Relaxed structures from a DFT study of the reaction Ti(CH3)Cl3* → Ti(CH2)Cl3* + H* on Al-terminated Al3Ti(110) precovered with 10.0 Cl per nm²

They can include metastable forms and reference structures, such as a clean host or a free molecule. Learned potentials proposed many of the starting structures, and made any amorphous part.

A slab (Al66Cl14Ti18), relaxed in rev-vdW-DF2 with the first 48 atoms held:
98
Lattice="10.842 0 0 -2.7105 12.9145 0 0 0 30" pbc="T T F"
Al 1.355 2.152 6
Al 4.066 2.152 6
Al 6.776 2.152 6
Al 9.487 2.152 6
Al -1.355 6.457 6
Al 1.355 6.457 6
Al 4.066 6.457 6
Al 6.776 6.457 6
Al -1.355 10.762 6
Al 1.355 10.762 6
Al 4.066 10.762 6
Al 6.776 10.762 6
Al 0 0 7.355
Ti 2.711 0 7.355
Al 5.421 0 7.355
Ti 8.132 0 7.355
Ti 0 4.305 7.355
Al 2.71 4.305 7.355
Ti 5.421 4.305 7.355
Al 8.132 4.305 7.355
Al 0 8.61 7.355
Ti 2.711 8.61 7.355
Al 5.421 8.61 7.355
Ti 8.131 8.61 7.355
Al 1.355 2.152 8.71
Al 4.066 2.152 8.71
Al 6.776 2.152 8.71
Al 9.487 2.152 8.71
Al -1.355 6.457 8.71
Al 1.355 6.457 8.71
Al 4.066 6.457 8.71
Al 6.776 6.457 8.71
Al -1.355 10.762 8.71
Al 1.355 10.762 8.71
Al 4.066 10.762 8.71
Al 6.776 10.762 8.71
Ti 0 0 10.066
Al 2.711 0 10.066
Ti 5.421 0 10.066
Al 8.132 0 10.066
Al 0 4.305 10.066
Ti 2.71 4.305 10.066
Al 5.421 4.305 10.066
Ti 8.132 4.305 10.066
Ti 0 8.61 10.066
Al 2.711 8.61 10.066
Ti 5.421 8.61 10.066
Al 8.131 8.61 10.066
Al 4.091 2.148 11.398
Al 6.761 2.163 11.365
Al 4.075 6.44 11.415
Al -1.331 6.486 11.393
Al 1.352 6.459 11.438
Al 6.803 6.451 11.381
Al 6.782 10.743 11.418
Al -1.378 10.757 11.4
Al 1.373 2.174 11.505
Al 9.469 2.169 11.511
Al 1.335 10.769 11.475
Al 4.077 10.764 11.492
Al -0.035 8.596 12.729
Ti 2.714 8.586 12.7
Ti 2.704 0.007 12.783
Al 5.416 0.078 12.78
Al 2.844 4.324 12.759
Ti 5.468 4.309 12.793
Ti 0.032 4.357 12.838
Al 8.181 4.402 12.817
Al 5.43 8.575 12.812
Ti 8.129 8.622 12.777
Al 8.109 12.843 12.793
Ti 5.403 12.9 12.802
Al 7.1 2.173 13.917
Al -1.019 10.735 14.039
Al 3.798 2.142 14.067
Al 6.751 6.451 14.078
Al 6.446 10.759 14.073
Al 9.434 6.502 14.194
Al 4.097 6.676 14.207
Al 1.383 7.025 14.306
Cl -0.249 2.693 14.829
Cl 1.666 4.817 14.848
Cl 2.69 9.984 14.767
Al 1.502 0.912 14.929
Al 4.173 11.903 14.913
Al 1.175 11.973 14.915
Al 9.158 0.837 15.112
Cl 8.139 9.614 15.242
Cl 5.548 3.215 15.292
Cl 7.739 6.063 16.073
Cl -0.025 7.225 16.084
Cl 2.722 2.132 16.394
Cl 4.089 6.63 16.392
Cl 5.405 10.646 16.36
Cl 0.002 10.732 16.389
Cl 2.687 12.734 16.49
Cl -2.64 12.886 16.468
Cl 8.149 1.728 16.842
